Calculated properties

* low-density a-InGaZnO4 (ρ = 5.53 g/cm³), Zn atom (neighbours O at 1.89, 1.94, 2.07, 2.19 and 2.37 Å; nearest metal Ga at 2.92 Å; 3.93 Å from the defect) at interstitial H (charge 0; as H on metal; nearest metals Zn at 1.7 Å, Zn at 1.8 Å, Ga at 3.1 Å, Zn at 3.4 Å and Ga at 3.6 Å): r²SCAN (remark: a learned potential made the glass; the structure isn't a minimum in HSE06; this form is never the stable one in HSE06) s-projected atomic spin population (PAW sphere) -0.003 electrons, p-orbital spin population in the atom's PAW sphere -0.001 electrons, d component of the site-projected spin magnetisation (PAW sphere) 0.018 electrons